First-principles data

[GGA-PBEsol] tetragonal CoIr4Zn in P4/mmm (remark: doubtful): magnetocrystalline anisotropy energy (MAE, easy axis positive) = 0.181 meV per atom, K_u = 2.163 MJ/m³
[GGA-PBEsol] tetragonal MnCr3Te4 in P-42m (remark: doubtful): magnetocrystalline anisotropy energy (MAE, easy axis positive) = -0.038 meV per atom, K_u = -0.238 MJ/m³
[DFT-LDA] orthorhombic CrFeIr2 in Pmmm: magnetocrystalline anisotropy energy (MAE, easy axis positive) = -0.168 meV per atom, K_u = -2.189 MJ/m³, local orbital moment on the most magnetic species = 0.077 μ_B, ν_VRH = 0.238, longitudinal sound speed in the polycrystalline material = 5.868 km s⁻¹, speed of sound (shear waves, polycrystal) = 3.439 km s⁻¹
[DFT-LDA] tetragonal CrAu2 in I4/mmm, ε_[001] = +2.4%, uniaxial (remark: doubtful): magnetocrystalline anisotropy energy (MAE, easy axis positive) = -0.049 meV per atom, K_u = -0.497 MJ/m³
[GGA-PBEsol] hexagonal Fe3AlSn2 in P6/mmm (remark: doubtful): magnetocrystalline anisotropy energy (MAE, easy axis positive) = 0.118 meV per atom, K_u = 1.161 MJ/m³
[GGA-PBEsol] FeCo4Ni in P6/mmm (remark: doubtful): magnetocrystalline anisotropy energy (MAE, easy axis positive) = -0.115 meV per atom, K_u = -1.722 MJ/m³
[GGA-PBEsol] trigonal Ir3PtNi2 in P3m1 (remark: doubtful): magnetocrystalline anisotropy energy (MAE, easy axis positive) = 0.032 meV per atom, K_u = 0.382 MJ/m³
[GGA-PBEsol] tetragonal Nb2FeIr in P4/mmm (remark: doubtful): magnetocrystalline anisotropy energy (MAE, easy axis positive) = 0.328 meV per atom, K_u = 3.545 MJ/m³
[GGA-PBEsol] Mn2Ir2Co2GaSi in P-4m2 (remark: doubtful): magnetocrystalline anisotropy energy (MAE, easy axis positive) = -0.056 meV per atom
[DFT-LDA] hexagonal LaCo in P6_3/mmc, (0001)-plane biaxial strain: +0.5%: magnetocrystalline anisotropy energy (MAE, easy axis positive) = -0.300 meV per atom, K_u = -2.224 MJ/m³, local orbital moment on the most magnetic species = 0.027 μ_B
[GGA-PBEsol] cubic MnCu3Te4 in P-43m (remark: doubtful): magnetocrystalline anisotropy energy (MAE, easy axis positive) = 0.000 meV per atom
[DFT-LDA] BaCo2Si in P63/mmc, -1.2% biaxial strain in the (0001) plane (remark: doubtful): magnetocrystalline anisotropy energy (MAE, easy axis positive) = -0.024 meV per atom, K_u = -0.213 MJ/m³, local orbital moment on the most magnetic species = 0.023 μ_B, ΔE vs. the undeformed cell = 4.319 meV per atom, mean in-plane stress (negative in compression) = -3.155 GPa
[DFT-LDA] tetragonal IrNi4 in I4/mmm (remark: doubtful): magnetocrystalline anisotropy energy (MAE, easy axis positive) = 0.066 meV per atom, K_u = 0.974 MJ/m³
[GGA-PBEsol] tetragonal Fe5GaPb2 in I4/mmm (remark: doubtful): magnetocrystalline anisotropy energy (MAE, easy axis positive) = -0.455 meV per atom, K_u = -4.981 MJ/m³
[rev-vdW-DF2] 1T-VTe2, (0001) biaxial strain, ε_∥ = +3%, ε_⊥ = 0 (remark: doubtful): magnetocrystalline anisotropy energy (MAE, easy axis positive) = -0.269 meV per atom, K_u = -1.644 MJ/m³
[GGA-PBEsol] tetragonal CaCuFeGe2 in I-4m2 (remark: not the ground state; doubtful): magnetocrystalline anisotropy energy (MAE, easy axis positive) = -0.140 meV per atom